Simulation summary

MoPdSe4 (P21/c) by HISS (remark: doubtful: the cell and its end members may not have kept one structure) -> energy of mixing from PdSe2 and MoSe2 in the Pbca structure 103.2 meV/atom